{"compound": "orthorhombic Hf₂N₄TiZr", "space_group": "Pmmm", "system": "C_N (next to 4 Hf and 2 Ti), 6.25% C", "method": "PBEsol", "density of states within about 0.4 eV of the Fermi level [states/eV per atom]": 0.329}
{"compound": "tetragonal Ga₄Na", "space_group": "I4/mmm", "system": "W_Na, 1 in 5", "method": "PBEsol", "density of states within about 0.4 eV of the Fermi level [states/eV per atom]": 0.325}
{"compound": "hexagonal Cu₆GaSn", "space_group": "P6̄m2", "method": "r2SCAN", "density of states within about 0.4 eV of the Fermi level [states/eV per atom]": 0.293}
{"compound": "MoAl5", "space_group": "P6322", "system": "neutral Al-on-Mo antisite, 48-atom cell", "method": "AM05", "density of states within about 0.4 eV of the Fermi level [states/eV per atom]": 0.282}
{"compound": "orthorhombic CoNi₂PdSi₈", "space_group": "Pmm2", "method": "LAK", "density of states within about 0.4 eV of the Fermi level [states/eV per atom]": 0.176}
{"compound": "WC-type tantalum(III) nitride", "system": "Bi_Ta, 1 in 18", "method": "PBE", "density of states within about 0.4 eV of the Fermi level [states/eV per atom]": 0.101}
{"compound": "cubic palladium monosilicide", "space_group": "P2₁3", "system": "Sn_Si, 1 in 16", "method": "PBEsol", "density of states within about 0.4 eV of the Fermi level [states/eV per atom]": 0.381}
{"compound": "hexagonal Fe₄HfZr", "space_group": "P6̄m2", "method": "PBEsol", "density of states within about 0.4 eV of the Fermi level [states/eV per atom]": 0.994, "spin polarisation near the Fermi level [%]": -7.92, "largest spin moment on one atom [μB]": 1.676}
{"compound": "monoclinic GeNiPtSi", "space_group": "P2₁/m", "system": "neutral Ge_Pt, 32-atom cell", "method": "AM05", "density of states within about 0.4 eV of the Fermi level [states/eV per atom]": 0.383}
{"compound": "hexagonal ScZn₃", "space_group": "P6₃/mmc", "system": "Hf_Sc, 25% Hf", "method": "PBEsol", "density of states within about 0.4 eV of the Fermi level [states/eV per atom]": 0.446}
{"compound": "hexagonal MoN₂Nb", "space_group": "P6̄m2", "system": "neutral V_Mo, 36-atom cell", "method": "PBE", "remark": "doubtful", "density of states within about 0.4 eV of the Fermi level [states/eV per atom]": 0.330}
{"compound": "hexagonal HfN₂Ti", "space_group": "P6̄m2", "system": "neutral V_N, 36-atom cell", "method": "LDA", "density of states within about 0.4 eV of the Fermi level [states/eV per atom]": 0.311}